First-principles data

one nickel atom on an unsupported 1T-phase HfSe$_2$ monolayer with one selenium vacancy on the upper side, at its adsorption site for approach from above by r2SCAN+rVV10 (remark: this method missed its lab check) → height above the mid-plane of the sheet 1.40 Å
one Cr adatom on free-standing monolayer 1T-PtSe$_2$ with one Pt vacancy, as adsorbed, bottom-side approach by r2SCAN+rVV10 (remark: this method missed its lab check; the atom pulls one of the sheet's from its place) → height above the mid-plane of the sheet 0.26 Å